Simulation summary

PET-OMAD-S (machine-learned potential) predicts that hexagonal Mo3InS3 (#176) has an elastic constant C44 of 29.38 GPa, a Poisson's ratio (Hill average) of 0.213, a longitudinal speed of sound in a polycrystal of 3.485 km/s, a transverse speed of sound in a polycrystal of 2.104 km/s and an elastic Debye temperature of 259.5 K.
DFT (PBEsol) gives MgZn3O4 (P3m1) (+1.2% biaxial strain in the (11-20) plane) a volume of 12 Å³ per atom.
r²SCAN+rVV10 predicts that Pb2BiTaO6 (P4/mmm) has a density of states within about 0.2 eV of the Fermi level of 0.170 states/eV per atom.
DFT-LDA gives trigonal Ti2AlN3 (#164) a density of states within about 0.2 eV of the Fermi level of 0.265 states/eV per atom.
rVV10 gives monoclinic PbPt3S4Se4 (#10) a volume of 22 Å³ per atom.
rev-vdW-DF2 gives NbMoSSe3 (P3m1) a density of states within about 0.2 eV of the Fermi level of 0.464 states/eV per atom.
DFT (PBEsol) gives tetragonal SnSiGe2 (#115) a shear modulus (Hill average) of 40.55 GPa, a Young's modulus (Hill average) of 100.3 GPa, an elastic constant C11 of 121.9 GPa, an elastic constant C12 of 25.92 GPa, an elastic constant C13 of 43.26 GPa and an elastic constant C33 of 104.3 GPa.
DFT (PBE) predicts that rhombohedral Sc2InGaO6 (#146) (R3 order with 62% unlike pairs) has a density of 5.203 g/cm³, a mean distance to the nearest neighbour of 2.056 Å, a lattice constant a of 5.351 Å and a lattice constant c of 28.61 Å.
DFT (PBEsol) predicts that orthorhombic Mn6GaAl (#65) (+0.8% biaxial strain in the (001) plane) has a density of states within about 0.2 eV of the Fermi level of 0.923 states/eV per atom, a spin polarisation near the Fermi level of -49.29 %, a largest spin moment on one atom of 2.559 μB, an energy relative to the unstrained cell of 1.245 meV/atom and a mean in-plane stress, positive in tension of 2.410 GPa.
SCAN gives tetragonal SrAl2TiO6 (#123) (remark: doubtful: it includes the strain energy of another functional's geometry) an energy of formation of -3.0 eV per atom.
DFT (PBE) predicts that rhombohedral CuAl (#166) has a density of states within about 0.2 eV of the Fermi level of 0.347 states/eV per atom.
PET-OMat-S (machine-learned potential) gives hexagonal Ca2CuS3 (#174) a volume of 28 Å³ per atom.
revTPSS predicts that trigonal SnGe2Si5 (#156) (+1.6% biaxial strain in the (0001) plane) has a volume of 22 Å³ per atom.
PBE+D3(BJ) predicts that monoclinic Sb4S3Te3 (#12) (+2% biaxial strain in the (001) plane) has a longest distance from Sb to its first shell of neighbours of 3.061 Å and a strain normal to the (001) plane of -1.440 %.
r²SCAN+D3(BJ) predicts that Mo2SSe3 (P2/m) (+4.5% shear strain between [010] and [001]) has a mean distance to the nearest neighbour of 2.461 Å, a shortest distance from Se to its first shell of neighbours of 2.517 Å and a longest distance from Se to its first shell of neighbours of 2.533 Å.
DFT (PBE) gives hexagonal VPdSi (#189) (remark: not the ground state) a theoretical band gap of 0.0 eV.
DFT (PBE) gives a 2D form of InS (indium monosulfide) (-1.5% uniaxial strain in its plane, at right angles to a shortest lattice vector) an energy relative to the unstrained cell of 1.313 meV/atom and a uniaxial stress, positive in tension of -0.814 N/m.
PET-OMAD-S (machine-learned potential) predicts that orthorhombic TiRuNi2Si8 (#65) (at 12 GPa) has a volume of 13 Å³ per atom.
DFT (PBEsol) predicts that fluorite-type Al2Cu (Fm-3m) (+1.5% biaxial strain in the (001) plane) (remark: without LO-TO splitting) has a top optical phonon of 300 cm⁻¹.
DFT (PBE) predicts that orthorhombic CuInPI (#24) (remark: doubtful: the gap is so narrow that the bands may be inverted) has a mean electron mass of 0.06 electron masses.
DFT (PBEsol) predicts that orthorhombic SnSi2O6 (#21) (at 4 GPa) has a mean electron mass of 0.62 electron masses.
DFT (PBEsol) gives monoclinic HfZr2SiO8 (#12) a hole mass (harmonic mean over directions) of 2.399 m_e.
DFT (PBE) predicts that trigonal MgCd3Zn2S6 (#156) (+2% biaxial strain in the (0001) plane) has a lattice constant a of 4.125 Å, a lattice constant c of 19.67 Å, a density of 3.923 g/cm³, a mean distance to the nearest neighbour of 2.452 Å, a shortest distance from Zn to its first shell of neighbours of 2.354 Å and a longest distance from Zn to its first shell of neighbours of 2.473 Å.
PET-OMAD-S (machine-learned potential) gives klockmannite CuSe (P63/mmc) (+2.4% biaxial strain in the (0001) plane) an energy relative to the unstrained cell of 12.80 meV/atom and a mean in-plane stress, positive in tension of 4.202 GPa.